Calculated properties

Calculations on sodium replacing titanium (Na_Ti) in anatase (TiO2) with DD-RSH-CAM (remark: this charge state isn't settled) yield a distance from the Na atom to its nearest neighbour, O (charge -3) of 2.12 Å and a displacement of the Na atom from the lattice site (charge -3) of 0.00 Å.